First-principles data

Within r2SCAN+SOC, the (0001) surface plane of Pd₃AuSn₂Sb₆ (R3̄) (7.5 Å film) is found to have a density of states N(E) averaged over approximately EF ± 0.2 eV of 0.474 states/eV per atom.

Within r2SCAN, neutral As(S) (site 1 of 2) in Y₆BiAs₂S₃ (P1̄) (36-atom cell, from the pure elements) is found to have a defect formation enthalpy ΔHf of 0.82 eV.

Cd substituting for Bi (5-fold site) in HP-Bi2O3 (P31c) (12.5% Cd) was studied in r2SCAN, where its c lattice constant equals 6.005 Å, its average distance from the dopant site to its 5 nearest neighbors equals 2.292 Å and its relative change in volume per atom equals -0.849 %.

Within PBEsol, Si(Ga) in ScCu₉Ga₂ (R3̄m) (1 in 8) is found to have a density of states N(E) averaged over approximately EF ± 0.4 eV of 0.474 states/eV per atom.

Within HSE06, a neutral Al-on-Cd antisite in Cd4Al6O12Te (I-43m) (46-atom cell) is found to have a calculated largest Eg near the Fermi energy of 3.358 eV and a calculated gap between the highest occupied and lowest unoccupied levels of 0.000 eV.

The (112̄0) surface plane of Sr₃Bi₂ (P3̄m1) (14.1 Å film) was studied in HSE06, where its ionization energy equals 3.47 eV.

Cl(O) (site 1 of 3) in Ca₂HfPbO₆ (P2₁/c) (1 in 24) was studied in r2SCAN, where its calculated largest Eg near the Fermi energy equals 1.952 eV and its calculated gap between the highest occupied and lowest unoccupied levels equals 0.000 eV.

Within TM, Y8GeP3S4 (R-3m) (remark: doubtful) is found to have a density of states N(E) averaged over approximately EF ± 0.4 eV of 0.267 states/eV per atom.

Within r2SCAN+D4, the (100) surface of K2TlPO4 (Imm2) (8.5 Å film) is found to have an electron affinity χ of 2.69 eV.

Within LDA, Co(Ni) (site 1 of 4) in IrPt₄Ni₇ (P3̄m1) (14.3% Co) is found to have a density of states N(E) averaged over approximately EF ± 0.4 eV of 1.683 states/eV per atom, a spin polarization around the Fermi energy of -26.93 %, a total spin moment per cell of 3.609 Bohr magnetons and a largest single-site spin moment (m_max) of 0.704 Bohr magnetons.

Within PBEsol+DMFT, the (100) surface plane of NiTa₂O₆ (P4₂/mnm) (7.1 Å film) is found to have a largest long-lived d-shell local moment in the paramagnetic state of 1.881 Bohr magnetons and a max. d-shell μ_inst of 1.916 Bohr magnetons.

Neutral Ru(Si) in VRu₃Si₂ (P4/mmm) (24-atom cell, from the pure elements) was studied in r2SCAN (remark: doubtful), where its defect formation enthalpy ΔHf equals 2.65 eV.

Within PBEsol, the (010) surface plane of Sc₂MnFeCGe₂ (Cm) (3.7 Å film) is found to have a calculated band gap of 0.00 eV.

Within rVV10, neutral Hᵢ in Nb₂Te (P4/nmm) (24-atom cell) is found to have a density of states N(E) averaged over approximately EF ± 0.4 eV of 0.694 states/eV per atom.

Within AM05, Ga₃AlP₃Sb (P3m1) is found to have a calculated gap between the highest occupied and lowest unoccupied levels of 0.000 eV.

Within MS0, Na(Ca) in CaPdO₃ (P6₃22) (1 in 6) is found to have a total spin moment per cell of 1 Bohr magnetons and a largest single-site spin moment (m_max) of 0.060 Bohr magnetons.